DFT results

| Crystal | Symmetry | System | Theory | Result |
|---|---|---|---|---|
| Y3Fe2Al3O12 garnet | - | evaluated at temperature T = 300 K | r2SCAN+U | frequency below which phonons contribute 50% of κ_L 59 cm⁻¹; frequency below which phonons contribute 90% of κ_L 137 cm⁻¹ |
| La3Au3Sb4 | I-43d | evaluated at temperature T = 600 K | r2SCAN+rVV10 | frequency below which phonons contribute 50% of κ_L 26 cm⁻¹ |
| MnTi(SO4)3 | R3c | evaluated at temperature T = 300 K | r2SCAN+U | frequency below which phonons contribute 90% of κ_L 298 cm⁻¹ |
| Si | Ia-3 | evaluated at temperature T = 300 K | DFT-r2SCAN | frequency below which phonons contribute 50% of κ_L 90 cm⁻¹; frequency below which phonons contribute 90% of κ_L 221 cm⁻¹ |
| Na2Se2O7 | P-1 | evaluated at temperature T = 300 K | DFT-r2SCAN | frequency below which phonons contribute 90% of κ_L 347 cm⁻¹ |
| Pt(SO4)2 | C2/m | evaluated at temperature T = 600 K | r2SCAN+rVV10 | frequency below which phonons contribute 50% of κ_L 72 cm⁻¹ |
| K2Al2Sb2O7 | P-3m1 | at 300 K | DFT-r2SCAN | frequency below which phonons contribute 90% of κ_L 177 cm⁻¹ |
| thenardite (Na2SO4) | Fddd | at 300 K | DFT-r2SCAN | frequency below which phonons contribute 50% of κ_L 70 cm⁻¹; frequency below which phonons contribute 90% of κ_L 168 cm⁻¹ |
| Na2S2O8 | P-1 | evaluated at temperature T = 300 K | DFT-r2SCAN | frequency below which phonons contribute 50% of κ_L 62 cm⁻¹; frequency below which phonons contribute 90% of κ_L 250 cm⁻¹ |
| K2PdC2 | P-3m1 | evaluated at temperature T = 300 K | DFT-r2SCAN | frequency below which phonons contribute 90% of κ_L 403 cm⁻¹ |
| Mg4P6N12Se | I-43m | evaluated at temperature T = 300 K | DFT-r2SCAN | frequency below which phonons contribute 50% of κ_L 69 cm⁻¹; frequency below which phonons contribute 90% of κ_L 191 cm⁻¹ |
| SrGa2B2O7 | Cmcm | at 300 K | DFT-r2SCAN | frequency below which phonons contribute 50% of κ_L 70 cm⁻¹ |
| AuSeO4 | P-1 | evaluated at temperature T = 300 K | r2SCAN+rVV10 | frequency below which phonons contribute 90% of κ_L 160 cm⁻¹ |
| carbon nitride imide (C2HN3) | - | evaluated at temperature T = 300 K | DFT-r2SCAN | frequency below which phonons contribute 90% of κ_L 410 cm⁻¹ |
| CaMg2(PO4)2 | P-3 | at 300 K | DFT-r2SCAN | frequency below which phonons contribute 50% of κ_L 75 cm⁻¹; frequency below which phonons contribute 90% of κ_L 227 cm⁻¹ |
| MgPt3(SO4)6 | R3 | evaluated at temperature T = 300 K | DFT-r2SCAN | frequency below which phonons contribute 90% of κ_L 115 cm⁻¹ |
| kukharenkoite-(La) (Ba2La(CO3)3F) | - | evaluated at temperature T = 300 K | DFT-r2SCAN | frequency below which phonons contribute 90% of κ_L 121 cm⁻¹ |
| Sc2(HPO3)3 | P6_3/m | evaluated at temperature T = 300 K | DFT-r2SCAN | frequency below which phonons contribute 90% of κ_L 145 cm⁻¹ |
| LaMn3Cr4O12 | Im-3 | at 300 K | r2SCAN+U | frequency below which phonons contribute 50% of κ_L 70 cm⁻¹; frequency below which phonons contribute 90% of κ_L 212 cm⁻¹ |
| CrVMoO7 | P-1 | at 600 K | r2SCAN+U | frequency below which phonons contribute 50% of κ_L 78 cm⁻¹ |
| K2CdP2O7 | C2/c | at 300 K | DFT-r2SCAN | frequency below which phonons contribute 90% of κ_L 362 cm⁻¹ |
| quadruple perovskite CaCu3Mn4O12 | - | evaluated at temperature T = 300 K | r2SCAN+U | frequency below which phonons contribute 50% of κ_L 81 cm⁻¹; frequency below which phonons contribute 90% of κ_L 237 cm⁻¹ |
| CaGe(SO4)3 | R3c | evaluated at temperature T = 300 K | DFT-r2SCAN | frequency below which phonons contribute 90% of κ_L 234 cm⁻¹ |
| CoZr6Cl15 | Im-3m | evaluated at temperature T = 300 K | DFT-r2SCAN | frequency below which phonons contribute 50% of κ_L 27 cm⁻¹; frequency below which phonons contribute 90% of κ_L 153 cm⁻¹ |
| YScGe2O7 | C2 | evaluated at temperature T = 300 K | DFT-r2SCAN | frequency below which phonons contribute 90% of κ_L 291 cm⁻¹ |
| skutterudite ThOs4As12 | - | evaluated at temperature T = 600 K | DFT-r2SCAN | frequency below which phonons contribute 50% of κ_L 71 cm⁻¹; frequency below which phonons contribute 90% of κ_L 160 cm⁻¹ |
| Zn4P6N12Te | I-43m | evaluated at temperature T = 300 K | DFT-r2SCAN | frequency below which phonons contribute 50% of κ_L 54 cm⁻¹; frequency below which phonons contribute 90% of κ_L 234 cm⁻¹ |
| α-Cu2P2O7 | - | evaluated at temperature T = 300 K | DFT-r2SCAN | frequency below which phonons contribute 90% of κ_L 245 cm⁻¹ |
| Sc2MoO6 | P4_2/mnm | evaluated at temperature T = 300 K | DFT-r2SCAN | frequency below which phonons contribute 50% of κ_L 89 cm⁻¹; frequency below which phonons contribute 90% of κ_L 242 cm⁻¹ |